Computed values

EuMg6In2 in P4/mmm by PET-OMat-S (machine-learned potential) → elastic constant C44 22.07 GPa, Poisson's ratio (Hill average) 0.295, longitudinal speed of sound in a polycrystal 3.837 km/s, transverse speed of sound in a polycrystal 2.068 km/s, elastic Debye temperature 233.1 K
rhombohedral As2 Ga1 In4 P3 in R3m, no. 160 by GFN1-xTB (tight binding) → elastic constant C44 19.38 GPa, Poisson's ratio (Hill average) 0.348, Vickers hardness (empirical estimate) 3.211 GPa, longitudinal speed of sound in a polycrystal 4.294 km/s, transverse speed of sound in a polycrystal 2.075 km/s, elastic Debye temperature 234.5 K
SrTlO6I in P312 by SevenNet-0+D3(BJ) (machine-learned potential) → elastic constant C44 34.42 GPa, Poisson's ratio (Hill average) 0.321, longitudinal speed of sound in a polycrystal 4.472 km/s, transverse speed of sound in a polycrystal 2.296 km/s, elastic Debye temperature 307.7 K
BaPd2Au4 in I4/mmm by PET-MAD-S 1.6 (machine-learned potential) → elastic constant C44 21.18 GPa, Poisson's ratio (Hill average) 0.383, longitudinal speed of sound in a polycrystal 3.151 km/s, transverse speed of sound in a polycrystal 1.371 km/s, elastic Debye temperature 170.0 K
tetragonal Cd1 K1 Na1 Te2 in I-4m2, no. 119 by PET-OMAD-S (machine-learned potential) → elastic constant C44 0.76 GPa, Poisson's ratio (Hill average) 0.381
rhombohedral Al1 Lu1 N4 Sc2 in R3m, no. 160 by GGA-PBEsol → elastic constant C44 141.6 GPa, Poisson's ratio (Hill average) 0.220, longitudinal speed of sound in a polycrystal 7.835 km/s, transverse speed of sound in a polycrystal 4.694 km/s, elastic Debye temperature 697.0 K
CsAgMgTe2 in I-4m2 by PET-OMat-S+D3(BJ) (machine-learned potential) → elastic constant C44 12.83 GPa, Poisson's ratio (Hill average) 0.273, longitudinal speed of sound in a polycrystal 2.764 km/s, transverse speed of sound in a polycrystal 1.545 km/s, elastic Debye temperature 160.8 K
Zr2In in P63/mmc by MACE-MPA-0 (machine-learned potential) → elastic constant C44 47.47 GPa, Poisson's ratio (Hill average) 0.290, longitudinal speed of sound in a polycrystal 4.680 km/s, transverse speed of sound in a polycrystal 2.545 km/s, elastic Debye temperature 300.0 K
tetragonal Ga1 Si1 Ta4 in I422, no. 97 by MACE-MPA-0 (machine-learned potential) → elastic constant C44 99.12 GPa, Poisson's ratio (Hill average) 0.324, longitudinal speed of sound in a polycrystal 4.946 km/s, transverse speed of sound in a polycrystal 2.525 km/s, elastic Debye temperature 330.4 K
Ga2GeTe in I-42d by GGA-PBEsol → elastic constant C44 38.10 GPa, highest zone-centre vibration of the computed cell 286.8 cm⁻¹, Poisson's ratio (Hill average) 0.255, longitudinal speed of sound in a polycrystal 4.135 km/s, transverse speed of sound in a polycrystal 2.372 km/s, elastic Debye temperature 263.9 K
rhombohedral Cu1 Ga1 Ge2 O6 in R3, no. 146 by SevenNet-l3i5 (machine-learned potential) → elastic constant C44 27.35 GPa, Poisson's ratio (Hill average) 0.336, longitudinal speed of sound in a polycrystal 5.942 km/s, transverse speed of sound in a polycrystal 2.957 km/s, elastic Debye temperature 455.7 K
W3Mo in P4/mmm by PET-OMAD-S (machine-learned potential) → elastic constant C44 112.8 GPa, Poisson's ratio (Hill average) 0.326, longitudinal speed of sound in a polycrystal 5.040 km/s, transverse speed of sound in a polycrystal 2.562 km/s, elastic Debye temperature 342.0 K
rhombohedral S1 Se3 Sn8 Te4 in R-3m, no. 166 by PET-MAD-S 1.6 (machine-learned potential) → elastic constant C44 35.63 GPa, Poisson's ratio (Hill average) 0.274, longitudinal speed of sound in a polycrystal 3.478 km/s, transverse speed of sound in a polycrystal 1.941 km/s, elastic Debye temperature 208.1 K
rhombohedral Co1 Fe2 Mn1 in R-3m, no. 166 by MEAM (force field) → elastic constant C44 43.52 GPa, Poisson's ratio (Hill average) 0.362, longitudinal speed of sound in a polycrystal 5.575 km/s, transverse speed of sound in a polycrystal 2.591 km/s, elastic Debye temperature 382.1 K
InSbTeO6 in P312 by MACE-MPA-0 (machine-learned potential) → elastic constant C44 20.59 GPa, Poisson's ratio (Hill average) 0.311, longitudinal speed of sound in a polycrystal 4.618 km/s, transverse speed of sound in a polycrystal 2.420 km/s, elastic Debye temperature 316.0 K
tetragonal Be1 Bi4 Si2 Zn1 in I-4, no. 82 by PET-MAD-S 1.6 (machine-learned potential) → elastic constant C44 33.12 GPa, Poisson's ratio (Hill average) 0.265, longitudinal speed of sound in a polycrystal 3.412 km/s, transverse speed of sound in a polycrystal 1.929 km/s, elastic Debye temperature 207.8 K
La2NiInC in P4/mmm by PET-OMat-S (machine-learned potential) → elastic constant C44 32.23 GPa, Poisson's ratio (Hill average) 0.371, longitudinal speed of sound in a polycrystal 3.927 km/s, transverse speed of sound in a polycrystal 1.780 km/s, elastic Debye temperature 211.4 K
In4Al3P4Bi3 in R3m by GGA-PBEsol → elastic constant C44 19.38 GPa, Poisson's ratio (Hill average) 0.314, longitudinal speed of sound in a polycrystal 3.908 km/s, transverse speed of sound in a polycrystal 2.037 km/s, elastic Debye temperature 223.6 K
tetragonal ordered In0.75Al0.25Sb in I-42m, no. 121 by GGA-PBEsol → elastic constant C44 29.17 GPa, Poisson's ratio (Hill average) 0.286, Vickers hardness (empirical estimate) 3.382 GPa, longitudinal speed of sound in a polycrystal 3.733 km/s, transverse speed of sound in a polycrystal 2.043 km/s, elastic Debye temperature 211.0 K
rhombohedral Br6 Ge1 K2 Sn1 in R3, no. 146 by r2SCAN meta-GGA → elastic constant C44 4.41 GPa, Poisson's ratio (Hill average) 0.307, longitudinal speed of sound in a polycrystal 1.672 km/s, transverse speed of sound in a polycrystal 0.882 km/s, elastic Debye temperature 87.36 K
trigonal Al3 B2 Ga1 Sb6 in P3m1, no. 156 by PET-OMAD-S (machine-learned potential) → elastic constant C44 27.40 GPa, Poisson's ratio (Hill average) 0.281, Vickers hardness (empirical estimate) 4.645 GPa, longitudinal speed of sound in a polycrystal 4.492 km/s, transverse speed of sound in a polycrystal 2.482 km/s, elastic Debye temperature 281.5 K
trigonal Sb2 Sn2 Te5 in P-3m1, no. 164 by DFT-LDA → elastic constant C44 41.29 GPa, Poisson's ratio (Hill average) 0.235
In2Ga3P3As2 in R3m by GGA-PBEsol → elastic constant C44 33.66 GPa, Poisson's ratio (Hill average) 0.267, Vickers hardness (empirical estimate) 5.747 GPa, longitudinal speed of sound in a polycrystal 4.958 km/s, transverse speed of sound in a polycrystal 2.794 km/s, elastic Debye temperature 324.4 K
cubic Al2 Li1 Pt1 in Fm-3m, no. 225 by GGA-PBEsol → elastic constant C44 112.2 GPa, Poisson's ratio (Hill average) 0.282, longitudinal speed of sound in a polycrystal 5.407 km/s, transverse speed of sound in a polycrystal 2.980 km/s, elastic Debye temperature 412.7 K
Sc2TiGeC in P4/mmm by MACE-MPA-0 (machine-learned potential) → elastic constant C44 78.50 GPa, Poisson's ratio (Hill average) 0.193, longitudinal speed of sound in a polycrystal 6.841 km/s, transverse speed of sound in a polycrystal 4.221 km/s, elastic Debye temperature 543.8 K
tetragonal Li2 Mg1 Se4 Ti1 in I-4, no. 82 by PET-MAD-S 1.6 (machine-learned potential) → elastic constant C44 15.02 GPa, highest zone-centre vibration of the computed cell 334.6 cm⁻¹, Poisson's ratio (Hill average) 0.350, longitudinal speed of sound in a polycrystal 3.746 km/s, transverse speed of sound in a polycrystal 1.801 km/s, elastic Debye temperature 206.4 K
tetragonal Pt1 Ta1 in P4/nmm, no. 129 by PET-OMat-S (machine-learned potential) → elastic constant C44 112.8 GPa, Poisson's ratio (Hill average) 0.340
rhombohedral B1 Ga3 P4 in R3m, no. 160 by GFN1-xTB (tight binding) → elastic constant C44 39.09 GPa, Poisson's ratio (Hill average) 0.292, Vickers hardness (empirical estimate) 6.058 GPa, longitudinal speed of sound in a polycrystal 6.177 km/s, transverse speed of sound in a polycrystal 3.349 km/s, elastic Debye temperature 410.2 K
hexagonal Al1 C2 Hf4 Ru1 in P-6m2, no. 187 by PET-OMat-S (machine-learned potential) → elastic constant C44 69.52 GPa, Poisson's ratio (Hill average) 0.268, longitudinal speed of sound in a polycrystal 4.842 km/s, transverse speed of sound in a polycrystal 2.724 km/s, elastic Debye temperature 358.1 K
Fr2WOCl5 in I4mm by HSE06 hybrid DFT → elastic constant C44 5.50 GPa, Poisson's ratio (Hill average) 0.288, longitudinal speed of sound in a polycrystal 1.791 km/s, transverse speed of sound in a polycrystal 0.976 km/s, elastic Debye temperature 101.3 K
cubic Ir1 Mg1 Ti1 Tl1 in F-43m, no. 216 by DFT-LDA → elastic constant C44 53.37 GPa, Poisson's ratio (Hill average) 0.442
rhombohedral Cd3 Hg2 S4 Se1 in R3m, no. 160 by GGA-PBEsol → elastic constant C44 13.95 GPa, Poisson's ratio (Hill average) 0.373, longitudinal speed of sound in a polycrystal 3.625 km/s, transverse speed of sound in a polycrystal 1.631 km/s, elastic Debye temperature 185.8 K